Computed values

Crystal  Symmetry  System  Theory  Remark  Result
reaction CH* → C* + H* on Al-terminated Al3Ti(110) precovered with 10.7 C per nm²  -  1.4 nm² cell  harmonic transition-state theory on r2SCAN+rVV10//rev-vdW-DF2  the same calculation in rev-vdW-DF2 missed its lab check on clean surfaces' barriers; the surface itself rearranges; the layer rearranges into a lower form than its reference; an adsorbed state may be short-lived; the layer has a lower arrangement that the search missed; counts from the reactant's rearranged layer; may include a further rebuilding of the surface  log10 k_fwd (s⁻¹) at 200 °C -0.9; log10 k_fwd (s⁻¹) at 300 °C 1.5; log10 k_fwd (s⁻¹) at 400 °C 3.3
O vacancy complexed with added hydrogen near the interface of a Si₄O₅N₂ film with its Si(001) substrate  -  0.6 Å into the amorphous Si4O5N2 from interface 1  HSE06  one site in one model  total spin magnetic moment (q = -1) 0.00 μB; shortest bond length of the H atom, to Si, charge state -1 1.463 Å; IAO charge on the hydrogen atom (q = -1) -0.17 e
hexagonal La₂O₃  P3̄m1  Zn_La center, charge +2, spin 3/2, about C3v symmetry, nucleus: La with 7 O at 2.35 to 2.80 Å, 2.77 Å from the atom with the most spin, mean of 6 alike  HSE06  a lower, rearranged state exists; the ground state is unsure  site spin magnetisation (Voronoi-cell integration) -0.005 electrons; integrated d spin density inside the atomic PAW sphere -0.003 electrons
diamond-cubic Ge  -  Mn_Ge center, neutral, 3 unpaired electrons  HSE06  from a small supercell, whose images affect the defect strongly  smallest eigenvalue of the on-site force-constant matrix of Mn 7.2 eV/Å²; on-site force constant of Mn along the intermediate principal axis 7.2 eV/Å²; maximum principal value of the onsite force-constant tensor Φii of the manganese atom 9.8 eV/Å²
reaction in which HF cleaves the Ti–N bond of Ti(OH)₃-NH₂, a model fragment of an oxidised titanium nitride surface, in an aqueous medium  -  3 further explicit waters, etchant at 1 mol/L, a path on which the metal first binds the new group  ωB97M-V/SMD//B3LYP-D4  this method missed its lab check; includes the metal's uptake of water; the metal may hold too few waters  Eel(reactant complex) − Eel(separated reactants) -91.6 kJ mol⁻¹; Eel(TS1, Ti-F formation) − Eel(separated reactants) -69.0 kJ mol⁻¹; electronic energy change from the isolated reactants to transition state 2 (Ti-N bond dissociation) -79.5 kJ mol⁻¹
the first transition state in the aqueous cleavage of the Si-O bond of SiF3-OSi(OH)3 (a cluster model of SiO2) by water  -  1 further explicit water, in pure water, associative path; at this point: Si-O forms  ωB97M-V/SMD//B3LYP-D4  -  Si-O Wiberg bond order (bond to the leaving group) 0.75; IAO-derived charge of the silicon center 2.08 e; charge of the departing O atom in the intrinsic atomic orbital basis -1.02 e; bond order (Wiberg) of the nascent Si–O bond 0.24
wurtzite GaN  P63mc  Fe on Ga's site next to Sn on Ga's site, charge +1, spin 5/2, about Cs symmetry, nucleus: Ga with 4 N at 1.94 to 1.95 Å, 3.17 Å from the atom with the most spin, mean of 2 alike  r2SCAN on HSE06 geometries  the isotropic part lacks core polarization; in a test radical the isotropic part was over 25% off the all-electron value  Fermi contact term for ⁶⁹Ga 6.44 MHz; axial hyperfine coupling constant b of ⁶⁹Ga (with A∥ = a + 2b) 1.04 MHz
hydroxylated (001) surface of monoclinic ZrO₂ with 7.5 bridging OH groups per nm²  -  band of the bend of OH bonded to two Zr (mixed with the antisymmetric Zr-O stretch of OH bonded to two Zr; the 3rd highest in wavenumber of 4 such; 4 modes per cell), 1.1 nm² cell  rev-vdW-DF2  not checked against measurements; less sure, as it couples to atoms that were held  IR intensity per cell with the field normal to the surface 88 km/mol